DFT results

crystal & space group & method & total magnetic moment per atom [μB per atom] \\
\hline
trigonal PaHfMoO$_6$ & P$\bar{3}$1c, No. 163 & r²SCAN+U & 0.00 \\
monoclinic Ca$_2$ScWO$_6$ & P2$_1$/c, No. 14 & r²SCAN+U & 0.10 \\